DFT results

formula & symmetry & functional & remark & ΔE_mix vs. P63/mmc Na2CO3 and P63/mmc Ag2CO3 [meV/atom] \\
\hline
hexagonal Na3AgC2O6 & P-6m2 & PBEsol+D3 & doubtful: the cell and its end members may not have kept one structure & -5.958 \\